Ba4PtAu2 in C2/m by DFT-r2SCAN => enthalpy of formation -0.71 eV per atom
Tl3SeAt in R-3m by r2SCAN+rVV10 => enthalpy of formation -0.47 eV per atom
Pa2NiSi3 in Pmm2 by DFT-r2SCAN => enthalpy of formation -0.67 eV per atom
SrFeTi(PO4)3 in R3c by r2SCAN+U => enthalpy of formation -2.75 eV per atom